## hydroxylated α-Al2O3(1-102) surface with 4.1 terminal and 4.1 bridging OH groups per nm², O atom (bonded to H and C, and to Al of the surface; accepting an H bond from O, donating an H bond to O) of intact adsorbed EtOH, coverage 0.82 × 10¹⁴ cm⁻²
r2SCAN ΔSCF on r2SCAN+rVV10 geometries results
O 1s core ionization energy (relative to the vacuum level of the surface with no adsorbate, calibrated using one experimental peak): 538.28 eV
ΔEB(O 1s) relative to the substrate line: 2.46 eV
initial-state part of BE(O 1s) − BE(substrate O 1s): 1.89 eV
O 1s final-state shift vs. the substrate line: 0.57 eV

## amorphous HfAl2O5
r2SCAN+rVV10 results
remark: a learned potential made the glass
ρm: 5.83 g/cm3

## diffusion of the pair of substitutional As and a vacancy on Si sites along the (114)[1-10] symmetric tilt grain boundary in C11b WSi2
RPBE results
remark: not checked against measurements
E_segr vs the same defect in bulk WSi2 (<0 = bound): -2.00 eV

## reaction SiHCl3* → SiHCl2* + Cl* on Si-terminated PtSi(011) (axes b < a < c) precovered with 3.8 CH3 per nm², surface cell area 1.58 nm²
RPBE//rev-vdW-DF2 results
remark: not checked against measurements
ΔE_rxn (species adsorbed separately): -1.22 eV

## monoclinic zirconium oxide (#14), Mg_Zr-C_O complex, charge -2, at a 3-fold site of O, C1 symmetry, atom: the defect's C, with 1 O and 3 Zr as neighbours
r2SCAN results
single-atom spring constant k_max along the stiffest direction with all other atoms clamped: 24.4 eV/Å²
middle eigenvalue of the on-site force-constant matrix with all other atoms held fixed: 10.2 eV/Å²
self-force constant along the softest principal axis with the rest of the lattice frozen: 8.94 eV/Å²

## titanium (#194), vacancy-mediated migration of antimony, substitutional on the Ti site, paired with V_Ti
r2SCAN results
remark: not checked against measurements
barrier to migration parallel to the (001) plane: 0.76 eV
upper bound on the 3D migration barrier: 1.16 eV
energy of the highest solute–vacancy exchange transition state above the lowest-energy solute–vacancy pair: 0.76 eV
Eb(solute–vacancy), with Eb > 0 for attraction: 0.31 eV

## amorphous In-Ga oxide (In:Ga = 1:5), O atom (bonded to 3 Ga; 2.44 Å from the defect) at interstitial H (charge -1; as a hydroxyl; nearest metals Ga at 2.4 Å, Ga at 2.5 Å, In at 2.6 Å, Ga at 3.0 Å and Ga at 3.1 Å)
LAK on r2SCAN geometries results
remark: such values missed their lab check; a learned potential made the glass; metals trap two of the electrons, and in HSE06 such forms are almost never as stable as charge +1
oxygen-17 quadrupolar coupling C_Q: 5.90 MHz

## reactant complex of the gas-phase ligand exchange Nb((CH3)3CN)(N(CH3)2)3 + Al(CH3)2Cl → Nb((CH3)3CN)(N(CH3)2)2Cl + Al(N(CH3)2)(CH3)2, S = 0
ωB97M-V//ωB97X-D3(BJ) results
remark: not checked against measurements
298 K enthalpy referenced to the isolated reactants: -155.1 kJ mol⁻¹

## CoSi2(111)/wurtzite AlN(000-1) coincidence interface with Si and N terminations respectively, Cu on a Si site, solute coverage 1 atom per 1.10 nm², 9:13 coincidence cell, 13.9° rotation, AlN strained 0.7% and 0.7%
r2SCAN results
remark: not checked against measurements; an idealized interface, with no sites tried inside the AlN; the conductor would break within itself first
E_seg,FS (substitutional site in bulk CoSi2, solute on the CoSi2 fracture surface, negative if favourable): -0.34 eV

## polar orthorhombic (Pca21) Hf0.5Zr0.5O2 with Y on 12.5% of the cation sites and compensating vacancies on 3.12% of the O sites, (001) film at +2% biaxial strain, one quasi-random Hf14Zr14Y4O62 cell, uniform polarization reversal through the tetragonal structure
HSE06 on r2SCAN+rVV10 geometries results
remark: not checked against measurements; the tetragonal structure is distorted; the reversed state isn't stable
barrier to the t-phase: 22.0 meV per formula unit

## the second transition state in the aqueous cleavage of the In-P bond of In(OH)2(H2O)-PH2 (a cluster model of InP) by HBr, 3 further explicit waters, etchant at 1 mol/L, its parts already together, a path on which the metal first binds the new group; at this point: 3 H transfers
B3LYP-D4/C-PCM results
indium–phosphorus separation along the bond to the leaving group: 2.537 Å
imaginary frequency magnitude: 1128 1/cm

## Nb-doped Rh Σ5 (310)[001] symmetric tilt grain boundary (fcc), area per solute atom of 0.91 nm²
r2SCAN results
remark: not checked against measurements
surface segregation energy from a substitutional site in bulk Rh, solute at its most stable site on either fracture surface (negative if bound): -0.37 eV

## Ge(100)-(2×1), with one Cl on each dimer atom, etch step (*Ge)2(*GeCl)GeCl + HF(g) → (*Ge)2GeClF + *GeHCl (HF breaking the Ge-Ge dimer bond), 1.28 nm² cell
rev-vdW-DF2//r2SCAN+rVV10 results
remark: r2SCAN+rVV10 missed its lab check on barriers
forward barrier from the adsorbed state: 1.39 eV
overall energy barrier (largest rise from any state to a later one): 1.39 eV

## GaN(10-10), clean surface, band of the antisymmetric N-C stretch of CH3 bonded to N (mixed with the rock of CH3 bonded to N; the lower in wavenumber of 2 such; 3 modes per cell) at the reacting site after the step Hf(NMe2)4 → Hf(NMe2)3* + NMe2*, cell area 1.0 nm²
r2SCAN+rVV10 results
remark: not checked against measurements; the product may have lower forms
absolute IR intensity A per cell (E-field perpendicular to the surface): 0.2 km/mol

## amorphous 2:1:1 indium-gallium-zinc oxide, O atom (bonded to 1 In, 1 Ga and 1 Zn at 1.92 to 2.14 Å), defect-free quenched configuration #8
r2SCAN with semicore states results
remark: such values missed their lab check; a learned potential made the glass
oxygen-17 quadrupolar coupling C_Q: 5.57 MHz

## clean AlN(10-10), neutral Y atom on Al's site, 1.23 nm² cell
r2SCAN+rVV10 results
mean Y–host bond length ⟨d⟩ at a site in the outermost atomic layer: 2.36 Å
average Y–host bond length for Y in the second atomic layer: 2.35 Å
average yttrium–host bond distance in the fourth atomic layer: 2.32 Å
mean Y-host bond distance (Y in the 6th atomic layer): 2.32 Å

## InGaZnO4 (P2/m), Zn on Ga's site next to a vacancy of O, Ga and Zn ordered in rows, charge 0, spin 1/2, on the O site with 2 Ga and 2 Zn at a mean 1.99 Å, about Cs symmetry, nucleus: In with 6 O at 2.15 to 2.23 Å, 3.56 Å from the atom with the most spin, mean of 2 alike
r2SCAN on HSE06 geometries results
remark: this charge is never the stable one
¹¹⁵In nuclear quadrupole coupling constant: 176 MHz
atomic spin population (Voronoi partitioning): 0.003 electrons

## Al3Hf (#139), free-standing (101) slab, 2.96 nm thick,, D0₂₂ phase, N = 33 layers, Al-terminated both sides, cut at 0.90 Å above the next Al layer
r2SCAN results
remark: partly reconstructed from the ideal cut
density of states at the Fermi level: 0.275 states/(eV atom)

## Ta4N5 (#87), V_Ta–F complex, F coordinated by 2 Ta and 3 N
r2SCAN results
minimum F-Ta distance: 2.09 Å
minimum F-N distance: 2.17 Å
F–vacancy distance (vacancy on the nearest ideal Ta site): 0.77 Å

## InAl3As4 (#215), Fe_In defect, alloy with ordered site occupancies
HSE06 results
minimum Fe–As interatomic distance in charge state 0: 2.46 Å
off-center displacement of Fe (charge state 0): 0.01 Å
minimum Fe–As interatomic distance in charge state -1: 2.48 Å
off-center displacement of Fe (charge state -1): 0.00 Å

## the aqueous cleavage of the Si-O bond of SiF3-OSiH3 (a cluster model of SiO2) by water, 4 further explicit waters, in pure water, associative path
r2SCAN-D4/SMD//B3LYP-D4 results
remark: this method missed its lab check; the change with temperature is unreliable
log10 of the pseudo-first-order Eyring rate constant per bond in s⁻¹ at 80 °C in pure water: 7.1
log10 of the pseudo-first-order Eyring rate constant per bond in s⁻¹ at 160 °C in pure water: 6.6

## CaF2(111), reaction Ca* + 2 F* + pyridine(g) → Ca vacancy + CaF2(py)(g) (py = pyridine) at a top Ca atom (originally bonded to 7 F), 1.52 nm² surface cell
ωB97M-V//r2SCAN+rVV10 results
remark: not checked against measurements
energy change of the overall reaction per etched atom: 5.54 eV

## isolated Ru adatom on Pt(111) under 1.5% biaxial tensile strain
transition-state theory on r2SCAN+rVV10 with PBEsol's prefactor results
remark: not checked against measurements; the slab's magnetism may be an artefact
Γ_hop per path in the easiest direction at 25 °C: 9e+06 s⁻¹
Γ_hop per path in the easiest direction at 100 °C: 1.2e+08 s⁻¹
Γ_hop per path in the easiest direction at 250 °C: 2.4e+09 s⁻¹
Γ_hop per path in the easiest direction at 400 °C: 1.3e+10 s⁻¹

## the reaction CH3OH* → CH3O* + H* on Al-terminated D023-ZrAl3(110)
rev-vdW-DF2 results
TS O···H distance (bond cleavage): 1.32 Å
ν‡ (magnitude of the imaginary frequency, fixed slab): 1190 1/cm
net Bader charge of the adsorbate at the transition state: -0.92 e
zero-point energy contribution to the forward activation barrier: -0.20 eV

## palladium silicide (#189), In_Si defect, lowest-energy inequivalent site
r2SCAN results
remark: not checked against measurements
In impurity formation energy, referenced to bulk In and bulk Si: 0.43 eV

## clean Cu(111), Sn atom (bonded to 4 F) of intact adsorbed SnF4, coverage 1.14 × 10¹⁴ cm⁻²
RPBE ΔSCF on r2SCAN+rVV10 geometries results
remark: its lab check passed, but had no case like this; partly dissociated, with a bond stretched by over 18%; its calibration, in a metal, may not carry over
BE(Sn 3d5/2) relative to the Fermi edge with single-line experimental calibration: 486.55 eV

## H adatom on bare RuAl(110)
r2SCAN+rVV10 results
remark: this method missed its lab check on barriers; the program warned about an electronic state; the slab's magnetism may be an artefact
lowest hopping diffusion barrier: 0.400 eV
hopping diffusion barrier E_hop along the next-easiest direction after the easiest: 0.692 eV

## cubic ZnS (F-43m) with a 3.12% Ga fraction on the Zn sublattice (8.0×10²⁰ cm⁻³), neutral dopants in a periodic supercell, undoped r2SCAN lattice parameters, without SOC
r2SCAN results
remark: not checked against measurements; its carriers are neither clearly free nor bound
mean energy of the minority-spin Ga s level in the conduction band (above the valence band edge): 3.12 eV
bottom of the minority-spin Ga s level in the conduction band (above the valence band edge): 3.02 eV
top of the minority-spin Ga s level in the conduction band (above the valence band edge): 3.17 eV
filling of the minority-spin Ga s level in the conduction band: 0.0 %
share on Ga of the minority-spin Ga s level in the conduction band: 38 %

## nickel monosilicide (#62), P_i defect, most stable configuration, P chemical potential from PH3 (reactant) and H2 (product)
PBEsol on rescaled r2SCAN geometries results
remark: not checked against measurements; the lowest interstitial has a host atom off its site, which may take a high barrier to reach; in the undisturbed crystal it would dissolve less, bind to vacancies much more strongly and perhaps move faster
E_sol (no ZPE): 2.53 eV
ZPE-corrected solution energy (ZPE from r2SCAN): 2.36 eV

## bond cleavage in Ta(NH)F5* yielding Ta(NH)F4* + F* on ε-TaN(10-11) terminated by N atoms
rev-vdW-DF2 results
TS Ta···F distance (bond cleavage): 2.95 Å
ν‡ (magnitude of the imaginary frequency, fixed slab): 43 1/cm
net Bader charge of the adsorbate at the transition state: -1.79 e
zero-point energy contribution to the forward activation barrier: -0.02 eV

## oxidation of the Si–Ge bond in the SiGe cluster model Si(GeH3)(OH)F-GeH3 by H2O2 in aqueous solution, 3 extra explicit H2O, [etchant] = 1 M, multistep oxidation pathway
ωB97M-V/SMD//B3LYP-D4 results
remark: this method missed its lab check; the change with temperature is unreliable; ωB97M-V's barriers for Ge and SiGe are far above those from measured etch rates
Gibbs free energy barrier at 80 °C (largest rise from the reactants or any preceding minimum): 95.2 kJ mol⁻¹
log₁₀(k_TST/s⁻¹) per bond (80 °C, [etchant] = 1 M): -1.2

## 4H-SiC (P63mc), Si on C's site next to Ti on Si's site, 4H polytype, charge +1, spin 1/2, on the quasi-cubic site of C and the quasi-cubic site of Si, about C3v symmetry, nucleus: Si with 4 C at 1.89 to 1.90 Å, 3.36 Å from the atom with the most spin
DD-PBE0 on HSE06 geometries results
remark: the isotropic part lacks core polarization
²⁹Si isotropic hf coupling (Axx + Ayy + Azz)/3: -15.8 MHz
²⁹Si dipolar hyperfine coupling T (A∥ = a_iso + 2T): -0.32 MHz